Simulation summary

Within AM05, the (101) surface of Zr4PtGa (P4/mcc) (8.4 Å film) is found to have a N(E) within ~0.2 eV of E$_F$ of 1.107 states/eV per atom. Within DFT-HSE06, tetragonal Ru$_2$WTa$_3$(101) surface (P4/mmm, No. 123) (12.0 Å film) is found to have a N(E) within ~0.2 eV of E$_F$ of 0.516 states/eV per atom. trigonal Bi$_2$Hg(10$\bar{1}$0) surface (P$\bar{3}$m1, No. 164) (3.9 Å film) was studied in DFT-HSE06, where its N(E) within ~0.2 eV of E$_F$ equals 0.403 states/eV per atom. Within DFT-PBEsol, the (11-20) surface of LaRh2CoGa4 (R-3m) (6.2 Å film) is found to have a N(E) within ~0.2 eV of E$_F$ of 0.691 states/eV per atom.